Computed values

crystal; method; result
CHCO adsorbed on Rh(211); rev-vdW-DF2; "shortest bond from adsorbate C to surface Rh 2.02 Å; shortest bond from adsorbate O to surface Rh 2.07 Å; C-H bond length within the adsorbate 1.10 Å; C-C bond length within the adsorbate 1.44 Å; C-O bond length within the adsorbate 1.29 Å"
cyclo[CH2CH2CH2CH2CH] adsorbed on Al/Rh-terminated RhAl(110); rev-vdW-DF2; "shortest bond from adsorbate C to surface Rh 2.23 Å; longest C-C bond length within the adsorbate 1.55 Å"